First-principles data

- MoTa₃ (#74), (110) face, 7.9 Å thin film: HSE06 WF 3.95 eV